- Sr-Mg-Ga compound SrMg4Ga2 (space group Cmmm), (100) surface plane, 6.8 Å thick film: optB88-vdW calculated electronic band gap 0.00 eV
- platinum palladium telluride PtPd3Te8 (space group P-3m1), (10-10) surface plane, 3.5 Å thick film: r²SCAN calculated electronic band gap 0.26 eV
- rhodium germanide Rh2Ge, (100)-oriented slab, around 11 angstroms thick, outermost rhodium swapped out for gold: r²SCAN calculated electronic band gap 0.00 eV
- LiSO3F (space group C2/m): HSE06 calculated electronic band gap 8.15 eV
- Na2ZnSiSe4(100) surface (space group I-4), 6.7 Å thick film: HISS calculated electronic band gap 3.55 eV
- lanthanum copper oxide LaCuO3 (space group Pbcm), (100) surface plane, 8.0 Å thick film: HISS calculated electronic band gap 2.74 eV
- Pt3Ag (space group R-3m), (11-20) surface, 8.3 Å film: GGA-PBEsol calculated electronic band gap 0.00 eV
- Ti-Cu-Ni compound Ti12CuNi3 (space group I4/mmm): GGA-PBEsol calculated electronic band gap 0.00 eV
- SiTe (space group R-3m): r²SCAN calculated electronic band gap 0.00 eV; vs measured: SiTe (amorphous): optical gap 1.24 eV (mobility edge to mobility edge transition, pump-probe reflectivity)
- Li2CdSiSe4 (space group I-42m): r²SCAN0 calculated electronic band gap 3.82 eV
- manganese rhodium phosphide MnRhP (space group Pnma), (010) surface plane, 7.2 Å thick film: HSE06 calculated electronic band gap 0.00 eV
- Ag-Al compound Ag2Al (space group P4/nmm), (100) surface plane, 4.3 Å thick film: HSE06 calculated electronic band gap 0.00 eV
- Co4Cu (space group R-3m), (0001) surface, 10.1 Å film: MS-B86bl calculated electronic band gap 0.00 eV
- Ba, (0001)-oriented slab, around 14 angstroms thick, outermost barium swapped out for strontium: HSE06 calculated electronic band gap 0.00 eV
- Pb2SnSSe2(11-20) surface (space group P-3m1), 4.2 Å thick film: HISS calculated electronic band gap 2.04 eV
- TaMo2S3Se3 (space group Cm), 2D sheet, 2-layer: HSE06+D3(BJ) calculated electronic band gap 0.00 eV
- K2TiBrCl5 (space group I4mm): r²SCANh calculated electronic band gap 2.94 eV
- Pb5S4Se(100) surface (space group I4/m), 9.4 Å thick film: AM05 calculated electronic band gap 1.12 eV
- gallium antimonide GaSb (space group I-4m2), (100) surface plane, 13.6 Å thick film: HSE06 calculated electronic band gap 0.00 eV; vs measured: bulk GaSb (ZnS type, F-43m): band gap 0.7 eV (298 K)
- HfTi2CrC4 (space group C2/m): HSE06 calculated electronic band gap 0.00 eV
- Pd-Ag compound PdAg5 (space group Cmmm), (100) surface plane, 6.1 Å thick film: HSE06 calculated electronic band gap 0.00 eV
- Pt10GeSi4(100) surface (space group C2/m), 10.2 Å thick film: r²SCAN calculated electronic band gap 0.00 eV
- scandium zirconium oxide Sc2Zr2O7 (space group C2/m), (110) surface plane, 5.3 Å thick film: r²SCAN+rVV10 calculated electronic band gap 4.12 eV
- PbClI (space group P3m1), 2D sheet, 3-layer: HSE06 calculated electronic band gap 3.41 eV
- Hf-Ta-Ir compound Hf2TaIr (space group P4/mmm): HSEsol calculated electronic band gap 0.00 eV
- Mg-Ti-Co compound MgTi2Co3 (space group P4/mmm): rVV10 calculated electronic band gap 0.00 eV
- titanium rhodium boride Ti2Rh6B (space group Fm-3m), (111) surface plane, 9.0 Å thick film: HSE06 calculated electronic band gap 0.00 eV
- Hf2VS4Te2 (space group C2/m), 2D sheet, 2-layer: HISS calculated electronic band gap 0.00 eV
- Ni3Fe (space group P63/mmc), (0001) surface, 6.0 Å film: r²SCAN+rVV10 calculated electronic band gap 0.00 eV
- Cs2SnCl4Br2(100) surface (space group I4/mmm), 11.3 Å thick film: GGA-PBEsol calculated electronic band gap 2.18 eV
- CuSbS(010) surface (space group Pnma), 5.9 Å thick film: r²SCAN calculated electronic band gap 0.61 eV
- BaAu2GeS2Se2 (space group P21212): DD-r²SCANH calculated electronic band gap 1.83 eV